Computed values

Formula & Symmetry & Case & Functional & Theoretical direct gap Eg,dir [eV] \\
\hline
CaGeO3 wollastonite & P-1 & +1.6% biaxial strain in the (001) plane & mBJ & 5.931 \\